r2SCAN+rVV10 on rescaled PBEsol geometries run on copper (Cu) [Fm3̄m], adsorbed atomic Cl on the (111) surface, stepped (557) without reconstruction, close-packed A step with fourfold microfacet, 12.4 Å terrace width, 7.6 Å of step per Cl (remark: not checked against measurements) finished: terrace-to-step segregation energy (lowest-energy site on each, positive for enrichment at steps) = 0.31 eV, change in step formation energy per unit length when Cl moves from a terrace site to a step site = -41 meV/Å, log10 of the step-to-terrace site occupancy ratio (most stable site of each, dilute Boltzmann estimate at 25 °C) = 5.2, log10 of the step-to-terrace site occupancy ratio (most stable site of each, dilute Boltzmann estimate at 200 °C) = 3.3, log10 of the step-to-terrace site occupancy ratio (most stable site of each, dilute Boltzmann estimate at 400 °C) = 2.3